DFT results

| Formula | Space group | Functional | Average distance between Gd and its 10 nearest neighbours [angstrom] |
|---|---|---|---|
| GdY3C8 | Immm | GGA-PBEsol | 2.614 |